BaCu8P4 (P-1), (100) surface, 5.0 Å film
functional: HSE
density of states within about 0.2 eV of the Fermi level: 0.353 states/eV per atom

(0001) Fe3Si surface (P63/mmc), 8.1 Å thick
functional: r²SCAN
density of states within about 0.2 eV of the Fermi level: 0.727 states/eV per atom
spin polarisation near the Fermi level: -34.97 %
largest spin moment on one atom: 2.794 μB

Sr3Mg2Au3Sn (Amm2)
functional: vdW-DF2
remark: doubtful
density of states within about 0.2 eV of the Fermi level: 0.571 states/eV per atom

(10-11) Pd2AuBi4 surface (R-3m), 11.8 Å thick
functional: GGA-PBEsol
remark: doubtful
density of states within about 0.2 eV of the Fermi level: 0.338 states/eV per atom

(10-10) MgRuAs surface (P-62m), 17.3 Å thick
functional: LDA
density of states within about 0.2 eV of the Fermi level: 0.557 states/eV per atom

(110) Zr3TaSi2 surface (Fmm2), 4.5 Å thick
functional: GGA-PBEsol
density of states within about 0.2 eV of the Fermi level: 0.918 states/eV per atom

ScHf2N3 (P-3m1)
functional: mBEEF
density of states within about 0.2 eV of the Fermi level: 0.244 states/eV per atom

(110) TiAg2Al surface (P4/mmm), 4.2 Å thick
functional: r2SCAN+rVV10
density of states within about 0.2 eV of the Fermi level: 0.712 states/eV per atom
largest spin moment on one atom: 1.348 μB

CeNi2P2 (I4/mmm)
functional: r²SCAN
density of states within about 0.2 eV of the Fermi level: 0.859 states/eV per atom

Au2Sn3 (P63/mmc)
functional: rev-vdW-DF2
density of states within about 0.2 eV of the Fermi level: 0.441 states/eV per atom

AuAg4In (C2/m)
functional: r2SCAN+SOC
density of states within about 0.2 eV of the Fermi level: 0.291 states/eV per atom

(100) RhNi3 surface (I4/mmm), 3.5 Å thick
functional: vdW-DF2
density of states within about 0.2 eV of the Fermi level: 1.816 states/eV per atom
spin polarisation near the Fermi level: -46.89 %
largest spin moment on one atom: 0.870 μB